amorphous InGaZnO4 containing an O_i defect, at a site where it rests at charge 0 as a peroxide ion, with O bonded to In at 2.22 Å, and O bonded to Ga at 1.92 Å, Ga at 2.08 Å, In at 2.39 Å by r²SCAN (remark: a learned potential made the glass; not checked against measurements, and a related check on crystals missed; a single hole may be bound too weakly; one site in one model; includes a lasting rearrangement of the glass) -> effective electron–electron correlation energy U 0.14 eV
amorphous InGaZnO_x (In/Ga/Zn molar ratio 1/1/2), O atom (bonded to 1 In, 1 Ga and 2 Zn; 3.24 Å from the defect) at an O vacancy holding one H (charge +1; as H on metal; the missing O was bonded to 1 Ga and 2 Zn; nearest metals Ga at 1.8 Å, Zn at 2.0 Å, Zn at 2.5 Å, Zn at 3.5 Å and Zn at 3.7 Å) by HSE06 on r2SCAN geometries (remark: such values missed their lab check; a learned potential made the glass) -> ¹⁷O quadrupole coupling constant (C_Q) 3.86 MHz